Calculated properties

## TiWB2 (Amm2), neutral W on the Ti site (W(Ti)), 28-atom supercell
DFT (r2SCAN) results
mean outward shift of the defect site's first shell of neighbours: 0.007 Å
largest shift of a host atom: 0.014 Å